A beryllium–magnesium defect pair (Be_{Si}–Mg_{Si}) in 4H-silicon carbide in P63mc, hexagonal (4H polytype, charge 0, spin 1, on the hexagonal site of Si and the hexagonal site of Si, about C1 symmetry) was studied in PBEsol on HSE06 geometries (remark: such values missed their lab check; may be spin-contaminated; not corrected for spin contamination; values under 150 MHz may be the supercell's), where its zero-field splitting D (spin-spin part only) equals 1326 MHz and its size of the zero-field splitting E (spin-spin part only) equals 106 MHz.
Within PBEsol on HSE06 geometries, sodium at a substitutional site (Na_{C}) in carbon in Fd-3m, cubic (spin-3/2 center with charge 0 and near-Td symmetry) (remark: such values missed their lab check; not corrected for spin contamination; values under 150 MHz may be the supercell's) is found to have a zero-field splitting D (spin-spin part only) of 0.00 MHz and a size of the zero-field splitting E (spin-spin part only) of 0.00 MHz.
C on O's site in hexagonal La2O3 in P-3m1 (charge 0, spin 1, on the O site with 6 La at a mean 2.73 Å, about C2h symmetry) was studied in PBEsol on HSE06 geometries (remark: such values missed their lab check; not corrected for spin contamination; values under 150 MHz may be the supercell's), where its zero-field splitting D (spin-spin part only) equals 16023 MHz and its size of the zero-field splitting E (spin-spin part only) equals 76 MHz.
Within DD-PBE0 on HSE06 geometries, a boron–nitrogen defect pair (B_{Si}–N_{O}) in sinoite (disilicon dinitride oxide) (Q = 0, S = 1, ~C1) (remark: such values missed their lab check; not corrected for spin contamination) is found to have a zero-field splitting D (spin-spin part only) of 45063 MHz and a size of the zero-field splitting E (spin-spin part only) of 155 MHz.
Within PBEsol on HSE06 geometries, a lithium–nitrogen defect pair (Li_{Ga}–N_{O}) in β-gallium oxide (charge +1, spin 1, on the Ga site with 4 O at a mean 1.84 Å and the O site with 3 Ga at a mean 1.91 Å, about C1 symmetry) (remark: such values missed their lab check; not corrected for spin contamination; values under 150 MHz may be the supercell's) is found to have a zero-field splitting D (spin-spin part only) of 32884 MHz and a size of the zero-field splitting E (spin-spin part only) of 140 MHz.
A gallium–nitrogen defect pair (Ga_{Al}–N_{i}) in wurtzite aluminum nitride in P63mc, hexagonal (q = +1, S = 1, approx. Cs point group) was studied in PBEsol on HSE06 geometries (remark: such values missed their lab check; not corrected for spin contamination; values under 150 MHz may be the supercell's), where its zero-field splitting D (spin-spin part only) equals 15859 MHz and its size of the zero-field splitting E (spin-spin part only) equals 22 MHz.